DFT results

a-TiO2 (4.1 OH/nm²), reaction O-H* + Hf(NMe2)4 → O-Hf(NMe2)3* + HNMe2 (Hf(NMe2)4 = tetrakis(dimethylamido)hafnium) at a full inhibitor layer of acetic acid (bound by AcOH + OH* → C2H3O2* + H2O; 4.1 per nm²), less one molecule per cell,, 1.46 nm² surface unit cell, gas-phase pressure of 10 Pa
functional: transition-state theory on optB88-vdW//r2SCAN+rVV10
remark: not checked against measurements; one patch of a glass that a learned potential made; with estimated vibrations
Arrhenius desorption energy E_des of the gaseous product, T = 250 °C: 0.62 eV
decadic logarithm of the rate constant for release of the gaseous product from the surface in s⁻¹ at 250 °C: 12.0

amorphous In2O3, O atom (bonded to 4 In; 2.75 Å from the defect) at interstitial H (charge -1; as H on metal; nearest metals In at 1.8 Å, In at 1.9 Å, In at 2.8 Å, In at 2.9 Å and In at 3.5 Å)
functional: HSE06 on r2SCAN geometries
remark: such values missed their lab check; a learned potential made the glass; usually not the lowest form at this charge
C_Q(¹⁷O): -1.33 MHz

Os [P63/mmc, no. 194], self-supporting film (orientation (0001), thickness 0.86 nm), thickness 4 ML, temperature 300 K, current direction [1-100]
functional: r²SCAN
remark: not checked against measurements
ballistic-limit G/W: 16.0 G₀/nm
Sharvin conductance per unit cross section GSh/A: 1.43 ×10¹⁵ S/m²
ballistic conductance per area normalized to the bulk value: 1.28
σ/σ_bulk (same constant τ): 1.10

AlH2Br adsorbed on Al/Sc-terminated Al3Sc(111)
functional: rev-vdW-DF2
remark: this method missed its lab check on binding energies; some starts fell apart, so it may be short-lived
free energy of adsorption with harmonic vibrational contributions at 200 °C and 10 Pa: -0.49 eV
free energy of adsorption with harmonic vibrational contributions at 300 °C and 10 Pa: -0.24 eV
free energy of adsorption with harmonic vibrational contributions at 400 °C and 10 Pa: 0.01 eV

gas-phase dissociative ionization e⁻ + TaCl4(NEtMe) → TaCl4 + NEtMe⁺ (rearranged) + 2 e⁻
functional: r2SCAN-D4//ωB97X-D3(BJ)
remark: not checked against measurements
reaction threshold energy from thermochemistry at 0 K: 8.52 eV

water-induced Ge–Si bond scission in aqueous GeH(GeH3)2-SiH3 (a molecular model of SiGe), 3 additional explicit water molecules, pure water, direct pathway without an adduct
functional: ωB97M-V/SMD//B3LYP-D4
remark: this method missed its lab check
electronic energy of the pre-reaction complex with respect to the separated reactants: -24.8 kJ mol⁻¹
electronic energy of the first transition state relative to the separated reactants (Ge-O forms and Ge-Si breaks): 160.5 kJ/mol
ΔE_elec of the intermediate (bond ruptured, new substituent on the central atom) relative to infinitely separated reactants: 145.0 kJ mol⁻¹
electronic energy of the second transition state (2 hydrogen transfers) with respect to the isolated reactants: 157.0 kJ mol⁻¹
electronic energy of the product complex relative to the isolated reactants: -11.6 kJ mol⁻¹

gas-phase reaction ZnH(CF3) → Zn + CHF3
functional: r2SCAN-D4//PBE0-D3(BJ)
remark: not checked against measurements; the program warned about an electronic state
enthalpy of activation at 298 K (one step): 290.7 kJ mol⁻¹

amorphous In-Ga-Zn-O (In:Ga:Zn = 2:1:1), O atom (bonded to 3 In and 1 Zn; 3.39 Å from the defect) at interstitial H (charge +1; as a hydroxyl; nearest metals Ga at 2.3 Å, Zn at 2.5 Å, In at 2.7 Å, Ga at 2.7 Å and Zn at 2.8 Å)
functional: r²SCAN
remark: such values missed their lab check; a learned potential made the glass
C_Q(¹⁷O): -1.39 MHz
quadrupolar asymmetry: 0.31

reaction Ru(PhEt)(chd)* → Ru(chd)* + PhEt* on Ru(0001) precovered with 1.3 PhEt per nm², 1.59 nm² cell, PhEt: ethylbenzene, chd: 1,3-cyclohexadiene
functional: harmonic transition-state theory on r2SCAN+rVV10//rev-vdW-DF2
remark: the same calculation in rev-vdW-DF2 missed its lab check on clean surfaces' barriers; the saddle is mainly another motion than the bond's breaking; may be too fast, as any rise to the separated fragments isn't counted
log₁₀ of the forward rate constant kf (s⁻¹) at 200 °C: 1.5
log₁₀ of the forward rate constant kf (s⁻¹) at 300 °C: 3.6
log₁₀ of the forward rate constant kf (s⁻¹) at 400 °C: 5.1

[Ge(HO2)2(OH)4]2- (solvent: water), octahedral, singlet, ligand bound by 2 O, protonated at O ×2; ligand, in any protonation state: peroxide
functional: ωB97M-V/SMD//B3LYP-D4 with 12 explicit outer waters
net IAO charge on the outer-sphere waters: -0.67 e

zb-Al0.83Sc0.17N:Ga with Ga on 50% of cation sites, fully relaxed, single Ga24Al16Sc8N48 SQS
functional: r2SCAN+rVV10
V per cation: 22.93 Å^3

Ga dangling bond back-bonded to three N atoms near the interface of SiO2 on the polar faces of GaN, 0.7 Å into the GaN from interface 1, the Ga face, (0001), of GaN against SiO2, total charge 0, reaction: Ga-H + H2O → Ga-OH + H2
functional: RPBE
remark: one path at one site in one model; an end point may not be fully relaxed; more than one step, with one saddle converged; the path dips below its end; not checked against measurements
activation energy of the reverse reaction: 0.50 eV

single Rh adatom on freestanding graphene with a six-atom vacancy where one complete ring is removed
functional: RPBE on r2SCAN+rVV10 geometries
remark: the same calculation in r2SCAN+rVV10 missed its lab check
adsorption energy at the most stable site, relative to the isolated atom (positive = bound): 7.08 eV
energy at the most stable site relative to an adatom on the pristine sheet: -6.17 eV

amorphous In-Zn oxide (In:Zn = 1:1), O atom (neighbours Zn at 1.96 Å (which has 4 O), Zn at 2.02 Å (4 O), In at 2.26 Å (5 O), In at 2.27 Å (6 O); 2.52 Å from the defect) at an O vacancy (charge +2; the missing O was bonded to 2 In and 1 Zn; nearest metals In at 2.1 Å, Zn at 2.2 Å, In at 2.3 Å, Zn at 2.9 Å and In at 2.9 Å), 1 eV broadening, energy scale calibrated to ZnO's measured peak
functional: LAK with a full core hole on r2SCAN geometries
remark: not checked against measurements; a learned potential made the glass
O K-edge absorption cross section at the 1st of 3 peaks: 1.04 Mb
O K-edge XAS peak cross-section (peak 2 of 3): 0.87 Mb
O K-edge XAS peak height (absolute cross section, 3rd of 3 peaks): 0.39 Mb

amorphous In-Ga-Zn-O (In:Ga:Zn = 1:1:2), Zn atom (bonded to 4 O; 3.82 Å from the defect) at an O vacancy holding one H (charge +1; as H on metal; the missing O was bonded to 1 In and 3 Zn; nearest metals Zn at 1.8 Å, In at 2.1 Å, Zn at 2.3 Å, Zn at 2.5 Å and Zn at 3.6 Å)
functional: r²SCAN
remark: not checked against measurements; a learned potential made the glass; without the cell's charged background, about 0.2 eV higher per unit of positive charge; with the core hole its sign may differ
initial-state Zn 1s binding energy relative to the average for zinc in the defect-free film: 0.06 eV
ΔEB(Zn 1s, initial state) with respect to the same site in the defect-free cell: 0.12 eV

wurtzite GaN, H-vacancy pair (H_i–v_N), spin magnetic moments of 0 and 1 μB in charge states +2 and +1, respectively
functional: HISS
remark: one charge is never the lowest (negative U); this method missed its lab check
charge-state transition level (2+/+) referenced to the VBM: 3.02 eV
charge-state transition level (2+/+) under the CBM: 1.03 eV